{"compound": "(001) monoclinic Hf₂Ta₂C₃ surface", "space_group": "C2/m", "system": "t_film = 15.9 Å", "method": "r²SCAN+SOC", "work function [eV]": 3.9}
{"compound": "(010) orthorhombic MoCr surface", "space_group": "Cmmm", "system": "t_film = 12.8 Å", "method": "optB86b-vdW", "work function [eV]": 4.7}
{"compound": "monoclinic ZrTe₃ (zirconium tritelluride)", "space_group": "P2₁/m", "system": "ultrathin sheet, 3 ML", "method": "rVV10", "remark": "doubtful", "work function [eV]": 5.1}
{"compound": "(001) orthorhombic PdNi₂B surface", "space_group": "Cmcm", "system": "t_film = 10.0 Å", "method": "HSE06", "work function [eV]": 4.1}
{"compound": "(100) tetragonal LaRuNAs surface", "space_group": "P4/nmm", "system": "t_film = 6.1 Å", "method": "HSE06", "work function [eV]": 3.3}
{"compound": "Ta₂NbP", "system": "(010)-oriented slab, with a thickness of about 14 Å, orientation given in the ordered crystal's own axes", "method": "GAM", "work function [eV]": 4.3}
{"compound": "(010) monoclinic ordered GaP₀.₅Sb₀.₅ surface", "space_group": "C2/m", "system": "t_film = 7.3 Å", "method": "HISS", "work function [eV]": 4.7}
{"compound": "(001) tetragonal Ir₈Al surface", "space_group": "I4/mmm", "system": "t_film = 3.8 Å", "method": "PBEsol", "work function [eV]": 5.5}
{"compound": "(112̄0) rhombohedral ordered Ba₀.₅Ca₀.₅F surface", "space_group": "R3̄m", "system": "t_film = 10.9 Å", "method": "HSE06", "work function [eV]": 2.2}
{"compound": "Ti2TaNbC4", "space_group": "P4mm", "system": "(110) surface, 8.8 Å film", "method": "r²SCAN+SOC", "work function [eV]": 3.8}
{"compound": "(010) orthorhombic Pd₃Au₄ surface", "space_group": "Immm", "system": "t_film = 7.9 Å", "method": "PBEsol", "work function [eV]": 5.3}
{"compound": "Ti2Cu3Al", "space_group": "Cmmm", "system": "(010) surface, 19.0 Å film", "method": "r²SCAN", "work function [eV]": 3.9}
{"compound": "Hf2Zr2VN5", "space_group": "C2/m", "system": "(110) surface, 11.9 Å film", "method": "PBEsol", "work function [eV]": 3.7}
{"compound": "WReSe4", "space_group": "Pmmn", "system": "sheet, 3 layers", "method": "HSE06+D3(BJ)", "work function [eV]": 4.3}
{"compound": "RhIn₂", "system": "(101̄0)-oriented slab, roughly 13 Å in thickness, outermost In sites occupied by Mg", "method": "PBEsol", "work function [eV]": 3.7}
{"compound": "La3Au4Sn2", "space_group": "C2/m", "system": "(010) surface, 7.0 Å film", "method": "r²SCAN", "work function [eV]": 3.7}
{"compound": "BaAgCuSb2", "space_group": "P4/nmm", "system": "(100) surface, 7.1 Å film", "method": "r²SCAN", "work function [eV]": 4.0}
{"compound": "(110) tetragonal Ca₅Zn₄Ge surface", "space_group": "P4/mmm", "system": "t_film = 5.1 Å", "method": "PBEsol", "work function [eV]": 2.7}
{"compound": "LaPtGe3", "space_group": "I4mm", "system": "(100) surface, 4.5 Å film", "method": "TM", "work function [eV]": 4.2}
{"compound": "(101̄1) rhombohedral Pt₂NiIn₄ surface", "space_group": "R3̄m", "system": "t_film = 7.2 Å", "method": "BEEF-vdW", "work function [eV]": 4.3}
{"compound": "(100) tetragonal La₂Au₂Ga surface", "space_group": "P4/mbm", "system": "t_film = 11.8 Å", "method": "PBEsol", "work function [eV]": 3.0}
{"compound": "(110) tetragonal Ti₂Pd₂InBi surface", "space_group": "I4̄2d", "system": "t_film = 8.8 Å", "method": "MS1", "work function [eV]": 4.0}
{"compound": "(100) orthorhombic TiIn₂ surface", "space_group": "Cmmm", "system": "t_film = 8.5 Å", "method": "LDA", "work function [eV]": 4.5}
{"compound": "(110) cubic Hf₂FeCu surface", "space_group": "Fm3̄m", "system": "t_film = 6.7 Å", "method": "r²SCAN", "work function [eV]": 4.1}
{"compound": "(001) monoclinic NbRh surface", "space_group": "P2/m", "system": "t_film = 11.3 Å", "method": "PBEsol", "work function [eV]": 4.4}
{"compound": "HfZrSn₂Se₈", "system": "ultrathin sheet", "method": "rSCAN", "work function [eV]": 6.2}
{"compound": "(010) orthorhombic NbW₃Mo surface", "space_group": "Fmm2", "system": "t_film = 6.7 Å", "method": "rev-vdW-DF2", "work function [eV]": 5.1}
{"compound": "(100) tetragonal Hf₂ZrNbN₄ surface", "space_group": "I4̄m2", "system": "t_film = 9.0 Å", "method": "HSE06", "remark": "doubtful", "work function [eV]": 2.3}
{"compound": "Fe3Ga2", "space_group": "R-3m", "system": "(10-11) surface, 10.1 Å film", "method": "PBEsol", "work function [eV]": 4.3}
{"compound": "NiAgCu2", "space_group": "I4/mmm", "system": "(100) surface, 5.6 Å film", "method": "TM", "work function [eV]": 4.7}
{"compound": "(100) tetragonal VPd₇ surface", "space_group": "I4/mmm", "system": "t_film = 7.7 Å", "method": "r²SCAN", "work function [eV]": 4.9}
{"compound": "BaMgAu₂", "system": "(112̄0)-oriented slab, ≈14-Å-thick layer with the outermost Au substituted by Cu, indices in the ordered crystal's lattice basis", "method": "HSE06", "work function [eV]": 3.0}